Computed values

- Mg3SSe2 (space group Immm), (001)-plane biaxial strain: +1%: hybrid DFT (HSE06) calculated energy gap 2.91 eV